DFT results

crystal; symmetry; case; functional; remark; result
CaNb₂S₆; C2/m; -; SCAN; -; calculated smallest direct gap 1.316 eV
RbTlSc2Se4; P-6m2; -; DFT-HSE06; -; "calculated smallest direct gap 2.718 eV; shear modulus (Hill average) 26.01 GPa; Young's modulus (Hill average) 65.21 GPa; elastic constant C11 79.15 GPa; elastic constant C12 26.86 GPa; elastic constant C13 24.91 GPa"
Ga₅Al₃TeSe₇; P3m1; -; TASK; -; calculated smallest direct gap 1.481 eV
Mg₂YbWO₆; R3; in the Mg₂ScWO₆ lattice; DFT-HSE06; 4f levels left out; calculated smallest direct gap 5.032 eV